Calculated properties

* melt-quenched amorphous Zn0.71Ga0.15W0.14O1.355: r²SCAN+rVV10 (remark: a learned potential made the glass) mass density (ρ) 5.885 g/cc, E 85.9 GPa, ⟨CN_cation⟩ 4.43, mean bond distance 1.949 Å, E_form -1.80 eV atom⁻¹
* melt-quenched amorphous SiAlYOxNy (Si:Al:Y = 55:27:18, O:N = 80:20): a learned potential mass density (ρ) 3.143 g/cc, number density of atoms 77.40 atoms/nm³, ⟨CN_cation⟩ 4.513
* melt-quenched amorphous Te0.75Ge0.25: r²SCAN+D3 (remark: a learned potential made the glass) theoretical band gap excluding tail states 0.97 eV
* melt-quenched amorphous B0.48Zn0.27Al0.25O1.365: DFT (r2SCAN) (remark: a learned potential made the glass) low-frequency dielectric constant 6.82
* melt-quenched amorphous Hf0.83Lu0.17O1.915: r²SCAN+rVV10 (remark: a learned potential made the glass) mass density (ρ) 9.414 g/cc, E 145 GPa, ⟨CN_cation⟩ 6.41, mean bond distance 2.131 Å, E_form -3.75 eV atom⁻¹
* melt-quenched amorphous SiAlOxNy (Si:Al = 60:40, O:N = 89:11): r²SCAN+rVV10 (remark: a learned potential made the glass) mass density (ρ) 2.585 g/cc, E 103 GPa, ⟨CN_cation⟩ 4.10, mean bond distance 1.710 Å, E_form -2.78 eV atom⁻¹
* amorphous Si56Zr23B21 oxynitride with 40% N: r²SCAN with HSE06's shift (remark: a learned potential made the glass) theoretical Tauc gap 4.05 eV, refractive index n at λ = 633 nm 1.884
* melt-quenched amorphous Si–H (89 at.% Si and 11 at.% H, 2.263 g/cm3): r²SCAN+rVV10 (remark: a learned potential made the glass) E 106 GPa, mean bond distance 2.345 Å, E_form 0.247 eV atom⁻¹, p 1.7 GPa
* melt-quenched amorphous Si0.79P0.21O2.105: r²SCAN with HSE06's shift (remark: a learned potential made the glass) theoretical Tauc gap 7.88 eV, refractive index n at λ = 633 nm 1.495
* amorphous Ge49Sb7Se31S13: r²SCAN with HSE06's shift (remark: a learned potential made the glass) refractive index n at λ = 1550 nm 3.692
* amorphous As23S77: r²SCAN+rVV10 (remark: a learned potential made the glass) mass density (ρ) 2.613 g/cc, E 12.3 GPa, mean coordination 2.23, mean bond distance 2.196 Å, E_form 0.00620 eV atom⁻¹
* melt-quenched amorphous SiLaOxNy (Si:La = 80:20, O:N = 80:20): DFT (r2SCAN) (remark: a learned potential made the glass) low-frequency dielectric constant 9.01
* a-Co44Fe37Zr19: DFT (r2SCAN) (remark: a learned potential made the glass) mass density (ρ) 7.900 g/cc, mean coordination 12.5, mean bond distance 2.675 Å, E_form -0.0245 eV atom⁻¹
* melt-quenched amorphous Hf0.49Ta0.32Y0.19O2.065: DFT (r2SCAN) (remark: a learned potential made the glass) low-frequency dielectric constant 19.3
* melt-quenched amorphous HfScAlOxNy (Hf:Sc:Al = 70:18:12, O:N = 50:50): DFT (r2SCAN) (remark: a learned potential made the glass) low-frequency dielectric constant 26.4
* melt-quenched amorphous Si0.79Al0.13Sr0.08O1.855: r²SCAN+rVV10 (remark: a learned potential made the glass) mass density (ρ) 2.507 g/cc, E 70.0 GPa, ⟨CN_cation⟩ 4.19, mean bond distance 1.762 Å, E_form -3.03 eV atom⁻¹
* melt-quenched amorphous SiOxNy (O:N = 60:40): DFT (r2SCAN) (remark: a learned potential made the glass) low-frequency dielectric constant 5.93
* melt-quenched amorphous P5Se70Te25: r²SCAN+rVV10 (remark: a learned potential made the glass) mass density (ρ) 4.636 g/cc, E 14.8 GPa, mean coordination 2.14, mean bond distance 2.472 Å, E_form 0.0851 eV atom⁻¹
* melt-quenched amorphous Ge43Sb26Se31: r²SCAN with HSE06's shift (remark: a learned potential made the glass) refractive index n at λ = 1550 nm 4.718
* melt-quenched amorphous La0.5Ta0.42Zr0.08O1.96: r²SCAN+rVV10 (remark: a learned potential made the glass) mass density (ρ) 7.144 g/cc, E 94.8 GPa, ⟨CN_cation⟩ 6.72, mean bond distance 2.293 Å, E_form -3.50 eV atom⁻¹
* melt-quenched amorphous HfLaLuOxNy (Hf:La:Lu = 78:12:10, O:N = 50:50): r²SCAN+rVV10 (remark: a learned potential made the glass) mass density (ρ) 9.417 g/cc, E 142 GPa, ⟨CN_cation⟩ 5.85, mean bond distance 2.200 Å, E_form -2.69 eV atom⁻¹
* melt-quenched amorphous Ta0.5Ti0.3Bi0.2O2.15: r²SCAN with HSE06's shift (remark: a learned potential made the glass) theoretical Tauc gap 4.05 eV, refractive index n at λ = 633 nm 2.290
* amorphous Si50Al40B10 oxynitride with 34% N: r²SCAN with HSE06's shift (remark: a learned potential made the glass) theoretical Tauc gap 5.24 eV, refractive index n at λ = 633 nm 1.728
* melt-quenched amorphous LaZrOxNy (La:Zr = 92:8, O:N = 90:10): r²SCAN with HSE06's shift (remark: a learned potential made the glass) theoretical Tauc gap 3.25 eV, refractive index n at λ = 633 nm 2.184
* amorphous N38Si32H30 at 2.581 g/cm³: DFT (r2SCAN) (remark: a learned potential made the glass) low-frequency dielectric constant 7.34
* melt-quenched amorphous Si0.64Ge0.27Y0.09O1.955: r²SCAN with HSE06's shift (remark: a learned potential made the glass) theoretical Tauc gap 5.90 eV, refractive index n at λ = 633 nm 1.577
* amorphous Ta38Si37Y25 oxynitride with 29% N: DFT (r2SCAN) (remark: a learned potential made the glass) E_form -2.541 eV atom⁻¹
* amorphous Si84B16 oxynitride with 76% N: r²SCAN+rVV10 (remark: a learned potential made the glass) mass density (ρ) 2.757 g/cc, E 185 GPa, ⟨CN_cation⟩ 3.81, mean bond distance 1.685 Å, E_form -1.40 eV atom⁻¹
* melt-quenched amorphous Si0.56Al0.38Ca0.06O1.75: r²SCAN with HSE06's shift (remark: a learned potential made the glass) theoretical Tauc gap 6.67 eV, refractive index n at λ = 633 nm 1.531
* amorphous Sb5Te56S39: r²SCAN+rVV10 (remark: a learned potential made the glass) mass density (ρ) 4.682 g/cc, E 17.1 GPa, mean coordination 2.22, mean bond distance 2.583 Å, E_form 0.0971 eV atom⁻¹
* melt-quenched amorphous Al0.57Si0.43O1.715: DFT (r2SCAN) (remark: a learned potential made the glass) E_form -3.00 eV atom⁻¹
* melt-quenched amorphous Ag10Ge13Sb21Se56: r²SCAN with HSE06's shift (remark: a learned potential made the glass; this method failed a lab check: Tauc gap, between like materials) theoretical Tauc gap 1.31 eV